Crystal	Symmetry	System	Theory	Incompressibility [GPa]
HfSeS	No. 156	1 + 1 superlattice	PBE+D3(BJ)	39
AgNiPdSn	No. 156	-	PET-OMat-S (machine-learned potential)	74